crystal; symmetry; functional; result
Ti2NCl2; R-3m; rev-vdW-DF2; "density 3.96 g/cm³; energy above competing phases -40 meV/atom; states at Fermi level 0.32 per eV per atom"
Pd2Te; P4/nmm; r²SCAN, from the optical spectrum; plasma energy of the free electrons 5.35 eV
AsOI; P2₁; DFT-HSE06; calculated least direct gap 1.92 eV
BaBr₂Cl₄; I4/mmm; DFT-HSE06; calculated least direct gap 2.73 eV